compound  case  method  remark  tr(ε∞)/3
yttrium and phosphorus co-doped HfO₂, monoclinic P21/c polymorph, 6.25% and 6.25% of cation sites respectively  unstressed, disorder represented by a single Hf₂₈Y₂P₂O₆₄ quasirandom cell  r2SCAN+rVV10  not checked against measurements  4.39
Al-substituted ZrO₂ in the tetragonal P42/nmc structure (12.5% of cation sites, filled layer by layer in adjacent planes normal to the polar phase's c axis) with charge-balancing vacancies on 3.12% of the O sublattice  fully relaxed Zr₂₈Al₄O₆₂ supercell  DFT-PBEsol  not checked against measurements; the cell is held, and may deform if free; the atoms moved further after the cell was relaxed, which leaves some stress  5.23
(Ge, Ce)-codoped t-ZrO₂ (P42/nmc) with dopants on 6.25% and 6.25% of cation sites, respectively  unstressed, disorder represented by a single Zr₂₈Ge₂Ce₂O₆₄ quasirandom cell  r2SCAN+rVV10  not checked against measurements  5.21
(Y, W)-codoped t-HfO₂ (P42/nmc) with dopants on 12.5% and 6.25% of cation sites, respectively  unstressed, disorder represented by a single Hf₂₆Y₄W₂O₆₄ quasirandom cell  DFT-PBEsol  not checked against measurements; the tetragonal cell is distorted, and is tetragonal only on average  5.19
tetragonal (P42/nmc) HfO2 with La on 12.5% of the cation sites and compensating vacancies on 3.12% of the O sites, with the dopants filling adjacent cation planes in turn, normal to the polar phase's a axis  stress-free, Hf28La4O62 cell  DFT (LDA)  not checked against measurements; the tetragonal cell is distorted, and is tetragonal only on average  5.12
m-HfO₂ (space group P21/c) with substitutional Al at 6.25% and Gd at 6.25% of cation sites plus charge-compensating vacancies at 3.12% of O sites  unstressed, disorder represented by a single Hf₂₈Al₂Gd₂O₆₂ quasirandom cell  DFT-PBEsol  not checked against measurements  4.77
Pca2₁ ZrO₂ with 3.12% Y on cation sites and 1.56% H on anion sites  unstressed, disorder represented by a single Zr₃₁YO₆₃H quasirandom cell  DFT-PBEsol  not checked against measurements  5.49
P42/nmc Hf₀.₅Zr₀.₅O₂ with Se replacing 1.56% of the anions  unstressed, disorder represented by a single Hf₁₆Zr₁₆O₆₃Se quasirandom cell  DFT-PBEsol  not checked against measurements; the tetragonal cell is distorted, and is tetragonal only on average  5.44